First-principles data

| Crystal | System | Theory | Remark | Permeation energy barrier ΔE_perm (top of the easiest pathway through the glass, with the free gas as zero) [eV] | Energy barrier for diffusion along the easiest path through the glass (highest point minus lowest-energy site) [eV] |
|---|---|---|---|---|---|
| a-HfSiO4 | one triplet O2 molecule, at the bottleneck of one cell, ring of 3 Hf, 4 Si and 7 O atoms, centered 1.88 Å from the nearest atom of the unperturbed glass, shortest contact O–O 2.37 Å | rev-vdW-DF2 on r²SCAN+rVV10 geometries | not checked against measurements; a learned potential made the glass; bonds of the glass change; the search can miss sites where the gas takes an electron or reacts; the energy may include a settling of the glass | 1.60 | 1.64 |
| amorphous SiO_x (x = 1.75) in a supercell of composition Si40O70 | one H2O molecule, passing through a ring of 11 Si and 9 O at one periodic cell's bottleneck, centred 2.03 Å from the nearest atom of the undisturbed structure, closest contact 1.68 Å between H of the gas and O of the glass | rev-vdW-DF2 on r²SCAN+rVV10 geometries | not checked against measurements; the glass is a bond-switching model | 0.43 | 0.86 |